We ran PET-OMAD-S (machine-learned potential) on La4CuZn [P4/mmm] (remark: doubtful: it relaxed to a cell whose proportions differ from the given one's by over 8%) and found that its enthalpy of formation is -0.25 eV atom⁻¹.